CsCl-type cobalt monosilicide, at a temperature of 300 K by DFT-r2SCAN (remark: These force constants put the top of the spectrum at 397 cm⁻¹, where frozen waves give 421, so the fit is doubtful) => third-order anharmonic force in classically sampled thermal configurations as a percent of the harmonic force 19, percent 4-phonon contribution to τ⁻¹ of heat-carrying phonons 7, 100 × κC/(κP + κC) 1
MnSeS (space group R3m, #160), at a temperature of 600 K by r²SCAN+rVV10 => third-order anharmonic force in classically sampled thermal configurations as a percent of the harmonic force 26, percent 4-phonon contribution to τ⁻¹ of heat-carrying phonons 14, 100 × κC/(κP + κC) 0.00
Rb2PbTh2Te6 (space group C2/m), at 300 K by r²SCAN+rVV10 => third-order anharmonic force in classically sampled thermal configurations as a percent of the harmonic force 23, percent 4-phonon contribution to τ⁻¹ of heat-carrying phonons 10, 100 × κC/(κP + κC) 10
RhSbS3 (space group Pnma, #62), at a temperature of 300 K by DFT-r2SCAN => third-order anharmonic force in classically sampled thermal configurations as a percent of the harmonic force 16, percent 4-phonon contribution to τ⁻¹ of heat-carrying phonons 8, 100 × κC/(κP + κC) 3